Calculated properties

Formula & Case & Functional & Remark & log10[uptake rate on W(110) / uptake rate on Si$_3$N$_4$] at 150 °C & log10[uptake rate on W(110) / uptake rate on Si$_3$N$_4$] at 250 °C & log10[uptake rate on W(110) / uptake rate on Si$_3$N$_4$] at 350 °C \\
\hline
clean W(110) vs. a-Si$_3$N$_4$ bearing 4.3 NH$_2$/nm² and 4.3 NH/nm² & initial uptake of tetrakis(dimethylamido)molybdenum after the inhibitor acetylacetone (enol) (100 Pa; a layer with a one-molecule gap in each cell wherever it stays), precursor at 10 Pa & transition-state theory on rev-vdW-DF2//r2SCAN+rVV10 (no better than guessing on published processes) & this method missed its lab check on sticking probabilities; first steps on ideal surfaces, not a film's selectivity; one patch of a glass that a learned potential made; the reference surface relaxed to a lower form; the slab has a lower form; this approach missed its lab check on selectivity; uptake on W(110) may be too high & 1.4 & 0.5 & -0.1 \\